Cd2TeS (space group R3m), carriers: both / HSE06 / electron mass in HSE06, in the lightest direction: 0.14 mₑ / electron mass in HSE06, in the heaviest direction: 0.14 mₑ / assured density-of-states mass of the electrons in HSE06: 0.13 mₑ / complexity factor of the electrons in HSE06: 0.9 / assured complexity factor of the electrons in HSE06: 0.9 / least vertical distance from the electrons' band to the next, near its edge, in HSE06: 2.23 eV
Ba2Mg3CdAs4 (space group P-4m2), carriers: both / HSE06 / electron mass in HSE06, in the lightest direction: 0.28 mₑ / electron mass in HSE06, in the heaviest direction: 2.33 mₑ / assured density-of-states mass of the electrons in HSE06: 0.58 mₑ / complexity factor of the electrons in HSE06: 1.8 / assured complexity factor of the electrons in HSE06: 1.8 / least vertical distance from the electrons' band to the next, near its edge, in HSE06: 0.03 eV
Mg2SnO4 (space group P4122), carriers: electrons / HSE06 / electron mass in HSE06, in the lightest direction: 0.35 mₑ / electron mass in HSE06, in the heaviest direction: 0.36 mₑ / density-of-states mass of the electrons in HSE06: 0.35 mₑ / assured density-of-states mass of the electrons in HSE06: 0.35 mₑ / complexity factor of the electrons in HSE06: 1 / assured complexity factor of the electrons in HSE06: 1
BeGa$_{2}$O$_{4}$ (space group Pnma), carriers: electrons / HSE06 / electron mass in HSE06, in the lightest direction: 0.28 mₑ / electron mass in HSE06, in the heaviest direction: 0.36 mₑ / density-of-states mass of the electrons in HSE06: 0.32 mₑ / assured density-of-states mass of the electrons in HSE06: 0.32 mₑ / complexity factor of the electrons in HSE06: 1 / assured complexity factor of the electrons in HSE06: 1
MoSe2 (space group P-6m2), carriers: electrons / HSE06 / electron mass in HSE06, in the lightest direction: 0.58 mₑ / electron mass in HSE06, in the heaviest direction: 1.11 mₑ / assured density-of-states mass of the electrons in HSE06: 1.64 mₑ / complexity factor of the electrons in HSE06: 6 / assured complexity factor of the electrons in HSE06: 3.8 / least vertical distance from the electrons' band to the next, near its edge, in HSE06: 0.72 eV
LiCu$_{2}$Si$_{3}$P$_{3}$S$_{3}$ (space group P31m), carriers: electrons / HSE06 / electron mass in HSE06, in the lightest direction: 0.23 mₑ / electron mass in HSE06, in the heaviest direction: 2.41 mₑ / assured density-of-states mass of the electrons in HSE06: 2.12 mₑ / complexity factor of the electrons in HSE06: 16.2 / assured complexity factor of the electrons in HSE06: 16.2 / least vertical distance from the electrons' band to the next, near its edge, in HSE06: 0.40 eV
Cu2ZnGaSi2P3S3 (space group P31), carriers: electrons / HSE06 / electron mass in HSE06, in the lightest direction: 0.24 mₑ / electron mass in HSE06, in the heaviest direction: 1.90 mₑ / assured density-of-states mass of the electrons in HSE06: 1.93 mₑ / complexity factor of the electrons in HSE06: 13.3 / assured complexity factor of the electrons in HSE06: 13.3 / least vertical distance from the electrons' band to the next, near its edge, in HSE06: 0.01 eV
Ca9Zr5Sn4N18 (space group C2/m), carriers: electrons / HSE06 / electron mass in HSE06, in the lightest direction: 0.30 mₑ / electron mass in HSE06, in the heaviest direction: 0.55 mₑ / assured density-of-states mass of the electrons in HSE06: 0.89 mₑ / complexity factor of the electrons in HSE06: 4.1 / assured complexity factor of the electrons in HSE06: 2.7 / least vertical distance from the electrons' band to the next, near its edge, in HSE06: 0.04 eV
In$_{2}$Se$_{3}$ (space group Cmc2$_{1}$), carriers: both / HSE06 / electron mass in HSE06, in the lightest direction: 0.20 mₑ / electron mass in HSE06, in the heaviest direction: 0.44 mₑ / assured density-of-states mass of the electrons in HSE06: 0.27 mₑ / complexity factor of the electrons in HSE06: 1 / assured complexity factor of the electrons in HSE06: 1 / least vertical distance from the electrons' band to the next, near its edge, in HSE06: 0.56 eV
ScAsSe$_{3}$ (space group P6$_{3}$/m), carriers: electrons / HSE06 / electron mass in HSE06, in the lightest direction: 0.18 mₑ / electron mass in HSE06, in the heaviest direction: 8.73 mₑ / assured density-of-states mass of the electrons in HSE06: 1.80 mₑ / complexity factor of the electrons in HSE06: 6.5 / assured complexity factor of the electrons in HSE06: 6.5 / least vertical distance from the electrons' band to the next, near its edge, in HSE06: 0.01 eV
TiSeS$_{2}$ (space group P2$_{1}$/m), carriers: electrons / HSE06 / electron mass in HSE06, in the lightest direction: 0.16 mₑ / electron mass in HSE06, in the heaviest direction: 9.56 mₑ / assured density-of-states mass of the electrons in HSE06: 1.31 mₑ / complexity factor of the electrons in HSE06: 5.6 / assured complexity factor of the electrons in HSE06: 5.5 / least vertical distance from the electrons' band to the next, near its edge, in HSE06: 0.31 eV
alpha-LaS2 (space group P21/c), carriers: electrons / HSE06 / electron mass in HSE06, in the lightest direction: 0.33 mₑ / electron mass in HSE06, in the heaviest direction: 0.57 mₑ / density-of-states mass of the electrons in HSE06: 0.40 mₑ / assured density-of-states mass of the electrons in HSE06: 0.40 mₑ / complexity factor of the electrons in HSE06: 1 / assured complexity factor of the electrons in HSE06: 1
AgNbS2 (space group R3m), carriers: both / HSE06 / electron mass in HSE06, in the lightest direction: 0.23 mₑ / electron mass in HSE06, in the heaviest direction: 0.45 mₑ / assured density-of-states mass of the electrons in HSE06: 0.89 mₑ / complexity factor of the electrons in HSE06: 4.3 / assured complexity factor of the electrons in HSE06: 4.3 / least vertical distance from the electrons' band to the next, near its edge, in HSE06: 2.03 eV
LiSrSb (space group Pnma), carriers: electrons / HSE06 / electron mass in HSE06, in the lightest direction: 0.19 mₑ / electron mass in HSE06, in the heaviest direction: 1.21 mₑ / density-of-states mass of the electrons in HSE06: 0.59 mₑ / assured density-of-states mass of the electrons in HSE06: 0.58 mₑ / complexity factor of the electrons in HSE06: 1.7 / assured complexity factor of the electrons in HSE06: 1.7
NaInGeO4 (space group Pnma), carriers: electrons / HSE06 / electron mass in HSE06, in the lightest direction: 0.31 mₑ / electron mass in HSE06, in the heaviest direction: 0.35 mₑ / density-of-states mass of the electrons in HSE06: 0.33 mₑ / assured density-of-states mass of the electrons in HSE06: 0.33 mₑ / complexity factor of the electrons in HSE06: 1 / assured complexity factor of the electrons in HSE06: 1
Sr$_{4}$Sb$_{2}$Se (space group Cc), carriers: both / HSE06 / electron mass in HSE06, in the lightest direction: 0.27 mₑ / electron mass in HSE06, in the heaviest direction: 0.73 mₑ / assured density-of-states mass of the electrons in HSE06: 0.31 mₑ / complexity factor of the electrons in HSE06: 0.9 / assured complexity factor of the electrons in HSE06: 0.9 / least vertical distance from the electrons' band to the next, near its edge, in HSE06: 0.13 eV